Computed values

According to r2SCAN, the Ba₄SnF₁₀ (1 0 1) surface [I4/m, no. 87] (10.3 Å film) has an electron affinity of 0.4 eV.

At the HSE06 level, monoclinic Ag₂CO₃ (remark: doubtful: it includes the strain energy of another functional's geometry) shows an energy of formation of -0.8 eV/atom. Measurements on Ag2CO3 (P21/m) find a formation enthalpy of -506.14 kJ/mol (298 K).

At the BLYP level, W_Mo (site 3 of 3) in Nb₆Mo₅Ge [C2/m, no. 12] (1 in 10) (remark: doubtful: it includes the strain energy of another functional's geometry) shows a substitution energy of 0.2 eV.

According to r2SCAN+SOC, neutral v_Pt (4-fold site) in Sr₂Pt₃AuGe₄ [P4̄m2, no. 115] (30-atom cell, from the pure elements) (remark: doubtful: it includes the strain energy of another functional's geometry) has a defect formation energy of 1.0 eV.

According to evGW0@r2SCAN, SrCaAuP [Cm, no. 8] has a calculated band gap of 1.1 eV.

At the r2SCAN+rVV10 level, the MgInAl (1 0 0) surface [P4/nmm, no. 129] (10.8 Å film) shows a surface energy of 0.8 J/m2.

At the BLYP level, ordered Mg₀.₇₅Cd₀.₂₅Se [P4̄3m, no. 215] shows a calculated widest gap near the Fermi level of 2.250 eV and a calculated gap between filled and empty levels of 2.250 eV.

At the PBEsol level, Sr_Ba in LiBa₂RuO₆ [Fm3̄m, no. 225] (1 in 8) (remark: doubtful) shows a substitution energy of 0.2 eV.

According to MS-PBEl, the (001) surface of RuRh2 [I4/mmm] (5.7 Å film) (remark: doubtful: it includes the strain energy of another functional's geometry) has a surface energy of 2.5 J/m2.

According to HISS, S_Te in a sheet of Zr₃Se₄Te₂ (25% S) has a calculated widest gap near the Fermi level of 1.002 eV and a calculated gap between filled and empty levels of 1.002 eV.

According to HSE06+D3(BJ), As_S (site 4 of 5) in Zr₂Sn₂S₅Se₃ [P3m1, no. 156] (1 in 20) (remark: doubtful: a hybrid seldom loses a moment, so this one has probably kept a false state from its start) has a calculated widest gap near the Fermi level of 1.066 eV, a calculated gap between filled and empty levels of 0.000 eV, a net spin moment of the cell of 0.000 μB and a largest spin moment on one atom of 0.000 μB.

According to HSE06, neutral Va_O (next to 1 Hf and 2 V) in V₄HfTiO₁₀ [Amm2, no. 38] (48-atom cell) has a calculated widest gap near the Fermi level of 1.271 eV, a calculated gap between filled and empty levels of 1.271 eV and a largest spin moment on one atom of 1.647 μB.

At the PBEsol+SOC level, In_Pb in α-PbO₂ (1 in 8) shows a net spin moment of the cell of 1.058 μB, a largest spin moment on one atom of 0.361 μB and a largest orbital moment on one atom, in size of 0.003 μB.

At the HSE06 level, a neutral Cu vacancy (next to 9 Cu and 3 Mo) in MoCu5 [R-3c] (36-atom cell, Cu-rich) (remark: doubtful: it includes the strain energy of another functional's geometry) shows a defect formation energy of 1.5 eV.

According to r2SCAN, the Na₂TlPS₄ (1 0 0) surface [I4̄2m, no. 121] (10.6 Å film) has an electron affinity of 3.0 eV.

At the AM05 level, Pd_Mo in β-MoB₂ (12.5% Pd) shows a density of states within about 0.4 eV of the Fermi level of 0.366 states/eV per atom.

At the r2SCAN level, SbVO₄ [I4₁/a, no. 88] shows a calculated band gap of 1.4 eV.

At the HSE06 level, the RbLiWO₄ (1 0 0) surface [I4̄, no. 82] (11.5 Å film) shows a mean distance to the nearest neighbour of 1.928 Å, a distance between the film's outermost nuclei of 10.16 Å and a shortest distance between two atoms of 1.744 Å.

According to HSEsol, the Au₃Sn₄ (1 0 0) surface [C2/m, no. 12] (11.3 Å film) (remark: doubtful: it includes the strain energy of another functional's geometry) has a surface energy of 0.8 J/m2.

At the vdW-DF-cx level, a slab cut parallel to the (100) plane of CaCo₄As₂ (about 14 Å thick (on the ordered crystal's own axes), with Bi for the outermost As) shows a work function of 3.7 eV.

According to vdW-DF3-opt2, neutral Cᵢ in ordered Ge₃.₅Si₂.₅C [R3m, no. 160] (42-atom cell) has a density of states within about 0.4 eV of the Fermi level of 0.174 states/eV per atom.

At the HSEsol level, the Sc₄BBrCl₄ (0 1 0) surface [C2/m, no. 12] (7.1 Å film) (remark: doubtful) shows a calculated smallest direct gap of 0.355 eV.

According to PBEsol, Ru_Fe in jacobsite (MnFe₂O₄) (1 in 8) (remark: doubtful: the cell isn't fully relaxed) has a density of states within about 0.4 eV of the Fermi level of 0.736 states/eV per atom, a spin polarisation near the Fermi level of -41.92 %, a net spin moment of the cell of 28.82 μB and a largest spin moment on one atom of 3.631 μB.

According to HSE06, Cd_Nb (site 2 of 2) in monoclinic Nb₆C₅ (1 in 18) has a density of states within about 0.4 eV of the Fermi level of 0.244 states/eV per atom.